First-principles data

bare Ir(111), surface Ir atom (bonded to 9 Ir, and to Cl and Al of the adsorbate; 0.1 Å above the adsorbate-free surface's top heavy atom) beside intact adsorbed AlMe2Cl, coverage 0.98 per nm²
functional: r²SCAN ΔSCF on r²SCAN+rVV10 geometries
remark: its lab check passed, but had no case like this; partly dissociated, with a bond stretched by over 18%
core-level Ir 4f7/2 binding energy (from the Fermi level, calibrated to one measured line): 60.58 eV
core-level Ir 4f7/2 binding-energy shift (relative to the substrate's own line): -0.23 eV
initial-state part of the Ir 4f7/2 shift (relative to the substrate's own line): -0.25 eV
final-state (screening) part of the Ir 4f7/2 shift (relative to the substrate's own line): 0.02 eV